{"formula": "Bi2O2Se", "sg": "I4/mmm", "xc": "r2SCAN", "remark": "without LO-TO splitting", "highest zone-center phonon [cm-1]": 435}
{"formula": "LaNiAl4Ge2", "sg": "R-3m", "xc": "PBEsol", "lowest optical phonon at the zone centre (negative if imaginary) [cm⁻¹]": 81.15}
{"formula": "ordered Mg0.5Cd0.5Se", "sg": "P-4m2", "case": "+1.5% biaxial strain in the (100) plane, other dimensions held", "xc": "PBEsol", "remark": "without LO-TO splitting", "highest zone-center phonon [cm-1]": 300}
{"formula": "PdSe2Br6", "sg": "P-1", "case": "at 4 GPa", "xc": "PET-MAD-S 1.6+D3(BJ) (machine-learned potential)", "volume [Å³/atom]": 25.3}